Simulation summary

Formula & Symmetry & System & Method & Remark & Substitution energy [eV] \\
\hline
PbSn2ZnS4 & P1 & Al substituting for Zn, 1 in 4 & HSE06 hybrid DFT & doubtful: it includes the strain energy of another functional's geometry & -0.04 \\
InAu₂Ni₂ & C2/c & mercury incorporated on the gold sublattice (next to 2 Au, 2 In and 6 Ni), 1 in every 12 substituted & MACE-MPA-0 (machine-learned potential) & - & 0.29 \\
InAg₃ & C2/m & lead incorporated on the indium sublattice, 1 in every 8 substituted & MACE-MPA-0 (machine-learned potential) & - & 0.54 \\
PdTlF₃ & Pm3̄m & mercury incorporated on the thallium sublattice, 1 in every 8 substituted & r2SCAN meta-GGA & doubtful & 2.10 \\
stannite Cu2ZnGeS4 & I-42m & Cd substituting for Zn, 1 in 5 & DFT (PBEsol) & - & 0.40 \\
Mo2GaC MAX phase & P63/mmc & Cu substituting for Ga, 1 in 8 & HSE06 hybrid DFT & doubtful: it includes the strain energy of another functional's geometry & 0.81 \\
Pt2Zn3Sn2 & P63/mmc & Ag substituting for Zn (9-fold site), 1 in 18 & r2SCAN meta-GGA & - & 0.85 \\
Al6AsP5 & Cm & Ge substituting for P (site 2 of 3), 1 in 15 & r2SCAN meta-GGA & - & 2.74 \\
Al₄Ga₂AsSb₅ & Pmm2 & lead incorporated on the gallium sublattice, 1 in every 8 substituted & PET-OMat-S (machine-learned potential) & - & 1.01 \\
Au4In3Sn3 & P3m1 & Ag substituting for Au (site 1 of 4), 1 in 12 & TM & doubtful: it includes the strain energy of another functional's geometry & 0.53 \\
β-ZnP2 & P21/c & Ag substituting for Zn (site 2 of 2), 1 in 16 & PET-OMat-S (machine-learned potential) & - & 0.92 \\
In3Ga3P2As4 & P1 & Se substituting for As (site 3 of 4), 1 in 8 & MS0 & doubtful: it includes the strain energy of another functional's geometry & 0.06 \\
beta-B₃Si & - & vanadium incorporated on the silicon sublattice (site 1 of 2), 1 in every 8 substituted & N12 & doubtful: it includes the strain energy of another functional's geometry & 2.94 \\
YRh4CuGa2 & P4/mmm & Cd substituting for Ga (14-fold site), 1 in 8 & r2SCAN+D3(BJ) & - & 1.18 \\
Pd3AuBi2Sb6 & R-3 & P substituting for Bi, 1 in 8 & r2SCAN+SOC & doubtful: it includes the strain energy of another functional's geometry & 0.06 \\
Li2BaSiSSe3 & Cm & Sb substituting for Se (site 1 of 2), 1 in 12 & DFT (PBEsol) & - & 2.89 \\